{"formula": "Ti4NiSi", "sg": "#124", "xc": "r2SCAN", "ε′(633 nm)": -1.1, "imaginary dielectric function ε_2(633 nm)": 21}
{"formula": "CsNpCl6", "sg": "#166", "xc": "r²SCAN+U", "convex hull distance ΔE_hull [meV atom⁻¹]": 17, "mass per unit volume [g/cm³]": 3.60}
{"formula": "Ba2CuIn4Ga3", "sg": "#115", "xc": "r2SCAN", "lightness (L*)": 81, "colour parameter a*": 2, "b* (CIELAB color)": -1, "CIE 1976 a,b chroma": 2}
{"formula": "RbPt2S3", "sg": "#166", "xc": "r²SCAN + SOC", "valence-band spin-splitting energy [meV]": 0.00, "spin-splitting parameter α of the valence band [eV Å]": 0.00, "spin splitting of the conduction band [meV]": 0.00, "spin-splitting parameter α of the conduction band [eV Å]": 0.00}
{"formula": "SrCo(PO4)2", "sg": "R-3", "xc": "r²SCAN+U", "net spin moment [Bohr magnetons per atom]": 0.00}
{"formula": "LaCu3Al2", "sg": "Cmmm", "xc": "r2SCAN", "absolute value of eQV_zz/h at the aluminum nucleus [MHz]": 1.69, "Al NQR frequency ν_NQR (highest line) [MHz]": 0.475}
{"formula": "Tl3MoCl7", "sg": "#8", "xc": "r²SCAN+U+rVV10", "net spin moment [Bohr magnetons per atom]": 0.00}
{"formula": "Co5Ir", "sg": "#38", "xc": "r2SCAN", "Ir atomic magnetic moment μ(Ir) [μB]": 0.61}